DFT results

Task: estimate the r²SCAN result for Y2Pt3Si in Pmc21 (no spin).
Answer: ρ_calc 11.59 g cm⁻³, cohesive energy (E_coh) 6.27 eV atom⁻¹ and total density of states (TDOS) at EF 0.454 per eV per atom

Task: estimate the HSE06 result for monoclinic magnesium nickel manganese oxide (MgNi4MnO7) in #12.
Answer: volume 9.5 A^3/atom